Simulation summary

Formula & Space group & Case & Functional & Remark & Result \\
\hline
lanthanum aluminum germanide & I4₁md & - & DFT-PBEsol & - & formation energy -0.7 eV per atom \\
Rh₂Ga₂Ge & P3̄m1 & on the lattice of Co2Ga2Ge & DFT (r2SCAN) & without LO-TO splitting & highest zone-center phonon 329 cm⁻¹ \\